Calculated properties

Sn₂As₂Te₅ [#8] was studied in DFT (LDA), where its formation energy equals -0.06 eV per atom. Within DFT (LDA), Ca₂PdCu [#225] is found to have a formation energy of -0.37 eV per atom. Within PET-OMAD-S+D3(BJ) (machine-learned potential), CsNa2SbSeS3 [Cm] is found to have a formation energy of -0.89 eV per atom. Within hybrid DFT (HSE06), TaMoCuPt [#47] (remark: doubtful: it includes the strain energy of another functional's geometry) is found to have a formation energy of -0.18 eV per atom. Within optB86b-vdW, BaZn₃O₄ [#65] (remark: doubtful: it includes the strain energy of another functional's geometry) is found to have a formation energy of -1.67 eV per atom. Li₂MgHgBi₂ [#115] was studied in SCAN (remark: doubtful: it includes the strain energy of another functional's geometry), where its formation energy equals -0.36 eV per atom. Ca₆AgAuAl₄ [#139] was studied in PET-OMat-S (machine-learned potential), where its formation energy equals -0.31 eV per atom. Within PET-OMAD-S (machine-learned potential), K₃TaS₂Se₂ [#42] is found to have a formation energy of -1.17 eV per atom. Sr₂EuCaMg₂ [#139] was studied in DFT (r2SCAN) (remark: not the ground state), where its formation energy equals -0.03 eV per atom. Ti₂Pd₂LiAg [#38] was studied in DFT (LDA), where its formation energy equals -0.34 eV per atom. In experiments on Al2Te3 (phase not stated), the formation enthalpy is -78 kcal/mol (298 K, combustion microbomb calorimetry). aluminium telluride (Al₂Te₃) [#109] was studied in hybrid DFT (HSE06) (remark: doubtful: it includes the strain energy of another functional's geometry), where its formation energy equals -0.57 eV per atom. Within RPA@r²SCAN, CuGaBr₄ [#82] is found to have a formation energy of -0.93 eV per atom.